Calculated properties

(-201) interface between twin-related β-Ga$_{2}$O$_{3}$ domains by r²SCAN → nearest-neighbor Ga-Ga distance 3.04 Å, d$_{min}$(Ga-O) 1.83 Å, nearest-neighbor O-O distance 2.61 Å